Simulation summary

compound; symmetry; system; method; calculated direct gap E_g,dir [eV]; hole effective mass (harmonic mean over directions) [m_e]; experiment
tin monoxide; #31; -1.5% biaxial strain in (100), no Poisson relaxation; HSE06+D3(BJ); 2.424; 0.706; unstrained SnO (P4/nmm): smallest direct gap 2.5 eV